MgZn5S5Te (P3m1), neutral S vacancy (site 1 of 5), 48-atom cell, from the pure elements / DFT (r2SCAN) / defect formation energy: 4.34 eV
CaSn₄Se₅ (Immm, orthorhombic), neutral missing tin atom (site 2 of 2), 30-atom host supercell, chemical potentials taken from the elemental phases / DFT (PBEsol) / defect formation energy: 0.97 eV
Sb₃AsS₆, neutral arsenic on the antimony site (3-fold site) in a sheet, 40-atom host supercell, chemical potentials taken from the elemental phases / DFT (r2SCAN) (remark: doubtful: it includes the strain energy of another functional's geometry) / defect formation energy: 0.34 eV
Ta₂W₂S₃Se₅ (P3m1, trigonal), neutral missing tungsten atom (site 2 of 2), 48-atom host supercell, chemical potentials taken from the elemental phases / r2SCAN+SOC (remark: doubtful: it includes the strain energy of another functional's geometry) / defect formation energy: 5.08 eV